Within HSE06, Ba₅Sb₄ (#14) is found to have a theoretical largest eigenvalue gap in the neighborhood of the Fermi level of 0.807 eV and a theoretical E_LUMO − E_HOMO of 0.807 eV.

Na₃NbS₂Se₂ (#42) was studied in HSE06, where its theoretical largest eigenvalue gap in the neighborhood of the Fermi level equals 2.329 eV and its theoretical E_LUMO − E_HOMO equals 2.329 eV.

Experimentally, HfO3Sr (cubic perovskite, Pm-3m) has a band gap of 6.1 eV. tetragonal perovskite HfO₃Sr was studied in AM05, where its theoretical largest eigenvalue gap in the neighborhood of the Fermi level equals 3.999 eV and its theoretical E_LUMO − E_HOMO equals 3.999 eV.

Within r2SCAN, P substituting for Se (next to 4 Zn) in MgZnSSe (Cm) (11.1% P) is found to have a theoretical largest eigenvalue gap in the neighborhood of the Fermi level of 2.354 eV and a theoretical E_LUMO − E_HOMO of 0.000 eV.

A Rb-for-Fr substitution in FrLiMgTe₂ (#119) (substituted fraction x = 1/5) was studied in r2SCAN+SOC, where its theoretical largest eigenvalue gap in the neighborhood of the Fermi level equals 2.676 eV and its theoretical E_LUMO − E_HOMO equals 2.676 eV.

A Tl-for-In substitution in AuInZr (#216) (substituted fraction x = 1/8) was studied in r2SCAN+rVV10, where its theoretical largest eigenvalue gap in the neighborhood of the Fermi level equals 0.569 eV and its theoretical E_LUMO − E_HOMO equals 0.569 eV.

A Sr-for-Rb substitution (5-fold site) in Rb₂S₃Si (#12) (substituted fraction x = 1/12) was studied in r2SCAN, where its theoretical largest eigenvalue gap in the neighborhood of the Fermi level equals 3.172 eV and its theoretical E_LUMO − E_HOMO equals 0.000 eV.

Al₅As₅In₂P₂ (#160) was studied in HSE06, where its theoretical largest eigenvalue gap in the neighborhood of the Fermi level equals 1.505 eV and its theoretical E_LUMO − E_HOMO equals 1.505 eV.

A Cs-for-K substitution in Cl₆K₂MnNa (#87) (substituted fraction x = 1/6) was studied in HSE06, where its theoretical largest eigenvalue gap in the neighborhood of the Fermi level equals 1.951 eV, its theoretical E_LUMO − E_HOMO equals 1.758 eV, its net spin magnetisation per cell equals 12 Bohr magnetons and its largest local magnetic moment (spin contribution) equals 3.900 Bohr magnetons.

S substituting for F in Sr2CN2F2 (P-3m1) (1 in 8) was studied in PBEsol, where its theoretical largest eigenvalue gap in the neighborhood of the Fermi level equals 3.283 eV and its theoretical E_LUMO − E_HOMO equals 0.000 eV.

Within GW (G0W0@r2SCAN), a Co-for-Ga substitution (4-fold site) in Ga₄O₈V (#12) (substituted fraction x = 1/8) (remark: doubtful) is found to have a theoretical largest eigenvalue gap in the neighborhood of the Fermi level of 1.733 eV.

Within PBEsol0, Ca₃FeO₆Rh (#167) is found to have a theoretical largest eigenvalue gap in the neighborhood of the Fermi level of 3.257 eV, a theoretical E_LUMO − E_HOMO of 3.257 eV and a largest local magnetic moment (spin contribution) of 4.095 Bohr magnetons.

Experimentally, OZn (P63mc) has a band gap of 3.35 eV (300 K). B1 OZn was studied in GW (G0W0@r2SCAN), where its theoretical largest eigenvalue gap in the neighborhood of the Fermi level equals 2.648 eV and its theoretical E_LUMO − E_HOMO equals 2.648 eV.

Within HSE06, a Si-for-P substitution (site 3 of 4) in Al₃Ga₄P₇ (#119) (14.3% Si-doped) (remark: doubtful) is found to have a theoretical largest eigenvalue gap in the neighborhood of the Fermi level of 0.447 eV, a net spin magnetisation per cell of 0.333 Bohr magnetons and a largest local magnetic moment (spin contribution) of 0.152 Bohr magnetons.

In the lab, undoped Bi2GeTe4 (R-3m) shows an optical gap of 0.23 eV (298 K). Within r2SCAN+rVV10, a Si-for-Te substitution (3-fold site) in Bi₂GeTe₄ (#166) (6.25% Si-doped) is found to have a theoretical largest eigenvalue gap in the neighborhood of the Fermi level of 0.337 eV and a theoretical E_LUMO − E_HOMO of 0.000 eV.

A neutral Hg vacancy in AgCuHgSnTe4 (I-4) (32-atom cell) was studied in HSE06, where its theoretical largest eigenvalue gap in the neighborhood of the Fermi level equals 0.376 eV and its theoretical E_LUMO − E_HOMO equals 0.000 eV.